DFT results

Crystal, Symmetry, System, Theory, Average lattice thermal conductivity at 500 K from the Boltzmann transport equation with r2SCAN [W/mK], "Lattice thermal conductivity along the least conductive direction at 500 K (BTE, r2SCAN) [W/mK]", "κL,max/κL,min at 500 K (r2SCAN, BTE)", Average phonon linewidth-to-frequency ratio at 500 K from the Boltzmann transport equation with r2SCAN [%], "off-diagonal fraction κOD/κL at 500 K (BTE, r2SCAN) [%]"
ZnBe3Se4, P-43m, temperature: 500, Boltzmann equation in r²SCAN+rVV10, 15.94, 15.94, 1.00, 1.02, 1.16